Computed values

formula  system  functional  remark  H-to-acceptor distance in the hydrogen bond received from nitrogen [Å]
silicon (100) surface in the 2×1 reconstruction with one chlorine atom bonded to each dimer atom  surface Cl atom (with no bond; accepting an H bond from N; 1.0 Å below the adsorbate-free surface's top heavy atom) beside reacted tBuNH2 (bonded to the surface, from which Cl came loose), adsorbate coverage of 0.85 per nm²  r²SCAN+rVV10  other products may be lower  2.09